According to r2SCAN+rVV10, a MgO/CaO superlattice (rock salt, (110) orientation) (1/1 periodicity in cation planes, stress-free P4/mmm structure, pseudocubic frame with a ≤ b) (remark: this method missed its lab check) has an ω_soft (E ∥ a) of 131 1/cm, a frequency of the soft mode polarized along b of 131 1/cm, a wavenumber of the soft transverse optical phonon polarised along c of 112 1/cm, a soft-mode fraction of the ionic dielectric constant along a of 0.93, a soft-mode share of the b-axis lattice permittivity of 0.93 and a soft-mode fraction of the ionic dielectric constant along c of 0.96.
At the PBEsol level, Hf-doped SrTiO3 perovskite (7 Hf replacing Ti per 8 f.u.) (one quasi-random supercell, stress: none, space group: P-1, pseudocubic axes: a ≤ b ≤ c) (remark: the same calculation in r2SCAN+rVV10 missed its lab check; omits the quantum motion that keeps real SrTiO3 non-polar) shows an ω_soft (E ∥ a) of 163 1/cm, a frequency of the soft mode polarized along b of 83 1/cm, a wavenumber of the soft transverse optical phonon polarised along c of 87 1/cm, a soft-mode fraction of the ionic dielectric constant along a of 0.12, a soft-mode share of the b-axis lattice permittivity of 0.20 and a soft-mode fraction of the ionic dielectric constant along c of 0.15.
At the PBEsol level, GdScO3 crystallized in a perovskite lattice (epitaxial (001) film, -2% in-plane biaxial strain, P21/m symmetry, axes apc ≤ bpc) (remark: the same calculation in r2SCAN+rVV10 missed its lab check; r2SCAN+rVV10 missed a lab check of how strain shifts anatase's soft mode) shows an ω_soft (E ∥ a) of 171 1/cm, a frequency of the soft mode polarized along b of 77 1/cm, a wavenumber of the soft transverse optical phonon polarised along c of 91 1/cm, a soft-mode fraction of the ionic dielectric constant along a of 0.21, a soft-mode share of the b-axis lattice permittivity of 0.13 and a soft-mode fraction of the ionic dielectric constant along c of 0.13.
At the LDA level, Sn-doped SrTiO3 perovskite (1 Sn replacing Ti per 8 f.u.) (stress-free, space group R3, pseudocubic axes a ≤ b ≤ c) (remark: the same calculation in r2SCAN+rVV10 missed its lab check; the cell is polar, so this may be a frozen ferroelectric's response; omits the quantum motion that keeps real SrTiO3 non-polar) shows an ω_soft (E ∥ a) of 70 1/cm, a frequency of the soft mode polarized along b of 70 1/cm, a wavenumber of the soft transverse optical phonon polarised along c of 70 1/cm, a soft-mode fraction of the ionic dielectric constant along a of 0.33, a soft-mode share of the b-axis lattice permittivity of 0.33 and a soft-mode fraction of the ionic dielectric constant along c of 0.33.
According to r2SCAN+rVV10, TiO2 (anatase, 16 f.u.) with Mg on 1 of the Ti sites and F on 2 of the O sites (most stable configuration found, fully relaxed cell, C2 symmetry, ideal anatase axes with a ≤ b) (remark: this method missed its lab check) has an ω_soft (E ∥ a) of 259 1/cm, a frequency of the soft mode polarized along b of 259 1/cm, a wavenumber of the soft transverse optical phonon polarised along c of 332 1/cm, a soft-mode fraction of the ionic dielectric constant along a of 0.19, a soft-mode share of the b-axis lattice permittivity of 0.19 and a soft-mode fraction of the ionic dielectric constant along c of 0.61.
According to r2SCAN+rVV10, Ruddlesden-Popper Sr3Ti2O7 with 2 Al for Ti and 1 O vacancy in 2 formula units (lowest arrangement found, stress-free, space group Cmmm, the ideal Ruddlesden-Popper cell's axes a ≤ b) (remark: this method missed its lab check) has an ω_soft (E ∥ a) of 192 1/cm, a frequency of the soft mode polarized along b of 192 1/cm, a wavenumber of the soft transverse optical phonon polarised along c of 203 1/cm, a soft-mode fraction of the ionic dielectric constant along a of 0.18, a soft-mode share of the b-axis lattice permittivity of 0.18 and a soft-mode fraction of the ionic dielectric constant along c of 0.39.
According to LDA, TiO2 anatase (+1% biaxially strained (001) film, I41/amd structure, axes as in the parent anatase cell, taking a ≤ b) (remark: the same calculation in r2SCAN+rVV10 missed its lab check; r2SCAN+rVV10 missed a lab check of how strain shifts anatase's soft mode) has an ω_soft (E ∥ a) of 221 1/cm, a frequency of the soft mode polarized along b of 221 1/cm, a wavenumber of the soft transverse optical phonon polarised along c of 354 1/cm, a soft-mode fraction of the ionic dielectric constant along a of 0.85, a soft-mode share of the b-axis lattice permittivity of 0.85 and a soft-mode fraction of the ionic dielectric constant along c of 1.
At the LDA level, CaZrO3 crystallized in a perovskite lattice (epitaxial (001) film, -3% in-plane biaxial strain, P21/m symmetry, axes apc ≤ bpc) (remark: the same calculation in r2SCAN+rVV10 missed its lab check; r2SCAN+rVV10 missed a lab check of how strain shifts anatase's soft mode) shows an ω_soft (E ∥ a) of 224 1/cm, a frequency of the soft mode polarized along b of 67 1/cm, a wavenumber of the soft transverse optical phonon polarised along c of 114 1/cm, a soft-mode fraction of the ionic dielectric constant along a of 0.28, a soft-mode share of the b-axis lattice permittivity of 0.61 and a soft-mode fraction of the ionic dielectric constant along c of 0.38.